Simulation summary

We ran LAK with a full core hole on r²SCAN geometries on an O atom (neighbours Ga at 1.88 Å (which has 4 O), Ga at 1.98 Å (4 O), In at 2.04 Å (5 O)) in amorphous InGaZnO4 with a low mass density of 5.53 g cm⁻³ (defect-free, melt-quenched sample 6, broadened by 1 eV, energy scale aligned to the experimental peak of ZnO) (remark: such values missed their lab check; a learned potential made the glass) and found that its oxygen K-edge XAS onset (0.25 Mb cross-section threshold) is 531.68 eV, its absorption-weighted mean photon energy ⟨E⟩ at the O K edge from 528 to 548 eV is 538.60 eV, its photon energy of the 1st of 3 absorption maxima at the oxygen K edge is 534.3 eV, its O K-edge absorption peak energy (2nd of 3 peaks) is 538.1 eV and its O K-edge photoabsorption peak location (no. 3 of 3) is 545.2 eV.